CaGeF6 (P42/mcm)
functional: DD-r2SCANH with spin-orbit coupling
calculated band gap: 12.3 eV

NaNi2P2 (P4/mmm)
functional: r2SCAN+rVV10
density: 4.97 g cm⁻³
energy relative to competing phases: 102 meV/atom
E_coh per atom: 4.09 eV/atom
N(E_F): 0.36 per eV per atom

CsCu3TiSe4 (Ama2)
functional: DFT (PBE)
net magnetization: 0.0 Bohr magnetons per atom

Ba3Ti3O6(BO3)2 (P-62m)
functional: derived from the RPA on formation and cohesion (on PBEsol's orbitals)
RPA formation energy per O atom: -5.23 eV

Na2Ag2SiS4 (Fddd)
functional: r2SCAN+rVV10
density: 3.57 g cm⁻³
energy relative to competing phases: 34 meV/atom
E_coh per atom: 3.66 eV/atom

Ni4GaGe (Pmc2_1)
functional: r2SCAN meta-GGA
net magnetization: 0.0 Bohr magnetons per atom

Na4InBr5 (I4/m)
functional: HSEsol
calculated band gap: 3.1 eV

CeTi2O6 (C2/c)
functional: HSE06 hybrid DFT
calculated E_g^dir: 3.22 eV
measured: CeTi2O6 (C2/m): band gap 2.7 eV

LiLa2Cd (Fm-3m)
functional: r2SCAN meta-GGA
net magnetization: 0.2 Bohr magnetons per atom

MnF3 (C2/c)
functional: r2SCAN+U
largest site-resolved magnetic moment: 3.30 μ_B
spontaneous magnetization: 0.93 T
min(E_non-FM) − E_FM: 8 meV per magnetic atom
measured: ordered moment 4 μB (monoclinic, for Mn, 4.2 K)

Y3InC (Pm-3m)
functional: r2SCAN meta-GGA
calculated band gap: 0.0 eV

O (P3121)
functional: r2SCAN+D4
calculated band gap: 4.6 eV